First-principles data

[optB88-vdW//rev-vdW-DF2] reaction HCOOH* → HCO* + OH* on Ru(0001) precovered with 1.3 hfac per nm², 1.59 nm² cell, hfac: hexafluoroacetylacetonate (remark: the same calculation in rev-vdW-DF2 missed its lab check on clean surfaces' barriers): reverse activation barrier from the separately adsorbed products = 0.75 eV